DFT results

| compound | space group | case | method | result |
|---|---|---|---|---|
| trigonal Hg3SiO2F6 | P-3m1 | (10-11) slab, atoms: as cut | r2SCAN+rVV10 | ionization energy (IE) calculated with a semilocal XC functional 7.41 eV; electron affinity (semilocal DFT) 4.96 eV |
| orthorhombic cesium dysprosium silver telluride CsDy2Ag3Te5 | Cmcm | - | r2SCAN+rVV10 | G 20 GPa; Young's modulus 51 GPa |
| monoclinic Pd-Au compound Pd7Au5 | C2/m | - | r2SCAN meta-GGA | ρ 14.95 g/cm3; energy relative to the most stable decomposition products 36 meV atom⁻¹; atomization energy per atom 3.87 eV/atom; density of states at the Fermi energy 1.00 per eV per atom |
| triclinic Bi17Sc6SbO36 | P1 | - | r2SCANh | magnetic moment per atom 0.0 μB/atom |
| Sr2Pd2Sn | C2/c | - | r2SCAN+rVV10 | G 24 GPa; Young's modulus 63 GPa |
| tetragonal Ni-Ir compound Ni4Ir | I4/m | (1 2 1) slab | RPBE | RPBE-calculated hydrogen adsorption energy ΔE_H* -0.46 eV; DFT-RPBE OH adsorption energy 0.14 eV; RPBE adsorption energy difference ΔE_H − ΔE_OH -0.60 eV |
| triclinic Ba16Al31SbO64 | P1 | - | HSE06 hybrid DFT | calculated band gap 4.2 eV |
| trigonal zinc hafnium nitride ZnHfN2 | P3m1 | - | r2SCAN+rVV10 | ρ 9.44 g/cm3; energy relative to the most stable decomposition products -66 meV atom⁻¹; atomization energy per atom 5.72 eV/atom |